Simulation summary

formula & case & theory & remark & initial-state chemical shift of the Zn 1s binding energy from its mean in the defect-free film [eV] & Zn 1s binding energy shift without final-state effects, relative to the same atom in the absence of the defect [eV] \\
\hline
low-density a-InGaZnO$_{4}$ model with ρ = 5.53 g·cm⁻³ & Zn atom (bonded to 5 O; 3.67 Å from the defect) at interstitial H (charge +1; as a hydroxyl; nearest metals In at 2.6 Å, In at 2.6 Å, Zn at 2.8 Å, Ga at 3.0 Å and Ga at 3.0 Å) & r²SCAN & not checked against measurements; a learned potential made the glass; without the cell's charged background, about 0.2 eV higher per unit of positive charge; with the core hole its sign may differ & 0.06 & 0.05 \\